Simulation summary

Q: What does r2SCAN+rVV10 give for the reaction [C4H9S]* + Hf(OtBu)4 → OtBu* + [C4H9S]Hf(OtBu)3* (Hf(OtBu)4 = tetrakis(tert-butoxo)hafnium) at a full inhibitor layer of butanethiol (bound by BuSH → C4H9S* + ½ H2; 6.1 per nm²), less one molecule per cell, on clean Cu(111) (1.48 nm² surface unit cell) (remark: not checked against measurements; a product has no bond to the surface, and might desorb; a surface atom is drawn up, over an unknown barrier; the separated products may be too high)?
A: The reaction energy including product desorption, relative to the separated reactants is 4.57 eV.

Q: What does RPBE//rev-vdW-DF2 give for HF* dissociation to F* and H* on the Mo(111) surface (remark: not checked against measurements)?
A: The reaction energy with each species adsorbed separately is -1.55 eV.

Q: What does RPBE//rev-vdW-DF2 give for CH2C* → CHC* + H* on Ru(10-11) (remark: not checked against measurements)?
A: The reaction energy with each species adsorbed separately is -0.21 eV.

Task: estimate the r2SCAN+rVV10//rev-vdW-DF2 result for dissociation of adsorbed Rh(C2H4)2(acac) into adsorbed Rh(C2H4)2 and adsorbed acetylacetonate on the (111) surface of Rh (acac: acetylacetonate) (remark: this method puts whole depositions too far uphill; the slab's lower magnetic state isn't used).
Answer: reaction energy with each species adsorbed separately 0.02 eV

Task: estimate the HSE06-D3(BJ)//r2SCAN+rVV10 result for the reaction N-H* + Ru(C6H6)(chd) → N-Ru(C6H6)(chd·H)* (Ru(C6H6)(chd) = (benzene)(1,3-cyclohexadiene)ruthenium) on a-Si3N4 with 4.3 NH2/nm² and 4.3 NH/nm² (1.16 nm² surface unit cell) (remark: not checked against measurements; its edge-sharing tetrahedra may be unusually reactive; one patch of a glass that a learned potential made; other bonds change too; the slab has a lower form).
Answer: reaction energy with the products still adsorbed, referenced to the separated reactants -0.07 eV

Q: What does optB88-vdW//rev-vdW-DF2 give for the formation of Ta(HI)N* from Ta(NH)I* on the N-terminated (10-11) facet of ε-phase TaN (remark: this method puts whole depositions too far uphill)?
A: The reaction energy with each species adsorbed separately is 2.09 eV.

Task: estimate the rev-vdW-DF2 result for the surface reaction SiOC(CH3)(CHC(CH3)(O))(ads) → acac(ads) + Si(ads) on Ir(111) (acac: acetylacetonate) (remark: not checked against measurements).
Answer: reaction energy with each species adsorbed separately 0.27 eV

Task: estimate the r2SCAN+rVV10//rev-vdW-DF2 result for CH2C(ads) → CH2(ads) + C(ads) on Si-terminated NiSi2(111) (remark: not checked against measurements).
Answer: reaction energy with each species adsorbed separately 1.70 eV

Task: estimate the RPBE//rev-vdW-DF2 result for the reaction Al(dmap)(CH3)* → Al(CH3)* + dmap* on Ni(111) (dmap: 1-dimethylamino-2-propoxide) (remark: this method puts whole depositions too far uphill).
Answer: reaction energy with each species adsorbed separately 0.66 eV

Q: What does r2SCAN on r2SCAN+rVV10 geometries give for the reaction Si-O + H2O → Si-OH + H-O of one molecule with one Si-O bond in Si32P4O74 supercell representing PSG with Si/P = 8 (representative scissile bond of 1.6 Å, attacked Si center 4-fold coordinated by O, departing O 2-fold by Si with a bond angle of 161°) (remark: the same calculation in r2SCAN+rVV10 missed its lab check on reaction energies; the glass is a bond-switching model)?
A: The net reaction energy E_rxn (reference: molecule in vacuum and empty glass matrix, negative values favorable) is 0.69 eV.

Task: estimate the r2SCAN+rVV10//rev-vdW-DF2 result for the reaction AlCpCl2* → AlCl2* + (Cp)* on Al-terminated Al3Ta(110) (remark: this method puts whole depositions too far uphill).
Answer: reaction energy with each species adsorbed separately 0.57 eV

Task: estimate the rev-vdW-DF2//r2SCAN+rVV10 result for the reaction O-H* + Hf(MeCp)2Me(OMe) → O-Hf(MeCp)2(OMe)* + CH4 (Hf(MeCp)2Me(OMe) = methoxo(methyl)bis(methylcyclopentadienyl)hafnium) at a full inhibitor layer of (dimethylamino)trimethylsilane (bound by SiMe3(NMe2) + H* → SiC3H9* + C2H7N; 2.5 per nm²), less one molecule per cell, on amorphous HfO2 with 6.7 OH per nm² (1.19 nm² cell) (remark: not checked against measurements; a spectator ligand has slipped on or left its metal; one patch of a glass that a learned potential made).
Answer: reaction energy with the products still adsorbed, referenced to the separated reactants -1.14 eV